* D019 MoIr3, Nb(Mo) defect, 16.7% Nb: r2SCAN meta-GGA a-axis lattice constant 5.510 Å, c 4.398 Å, average bond length at the dopant site (12 nearest neighbors) 2.751 Å, per-atom volume change ΔV/V_0 0.484 %
* titanium copper sulfide TiCu3S4 (I-42m), neutral V(S) defect, 32-atom cell, from the pure elements: PET-MAD-S 1.6 (machine-learned potential) formation energy E_f 2.64 eV